{"compound": "α-cristobalite SiO2(101) with 4.9 single silanols per nm²", "system": "band of the bend of OH bonded to Si (mixed with the Si-O stretch of OH bonded to Si; motion of the slab's own bonds; the lower in wavenumber of 2 such; one mode per cell) at the reacting site before the step O-SiMe3* + ZrCl4 → O-ZrCl3* + SiMe3Cl (earlier: SiMe3(NMe2) binds at O-H and loses NMe2 as HNMe2), 1.6 nm² cell", "method": "GGA-PBEsol", "remark": "such values missed their lab check in r2SCAN+rVV10", "harm. freq. [1/cm]": 874}